Within SevenNet-l3i5 (machine-learned potential), tetragonal HfSiO4 (I41/amd) (+1.5% [001] uniaxial strain, lateral dimensions fixed) is found to have a lowest optical phonon at the zone centre (negative if imaginary) of 130.2 cm⁻¹. tetragonal SrHg3Ga (I4mm) (+1.5% [100] uniaxial strain, lateral dimensions fixed) was studied in GGA-PBEsol, where its lowest optical phonon at the zone centre (negative if imaginary) equals 22.65 cm⁻¹. Within GGA-PBEsol, hexagonal AgCu6In (P-6m2) is found to have a lowest optical phonon at the zone centre (negative if imaginary) of 71.58 cm⁻¹, a resistivity from phonons at 300 K (in the basal plane) of 4.849 μΩ cm, a resistivity from phonons at 300 K (along c) of 3.535 μΩ cm, an electron-phonon coupling constant λ of 0.197 and an electrons' mean free path at 300 K of 24.11 nm. trigonal Be3Zn3Se5Te (P3m1) was studied in PET-OMAD-S (machine-learned potential), where its lowest optical phonon at the zone centre (negative if imaginary) equals 33.25 cm⁻¹.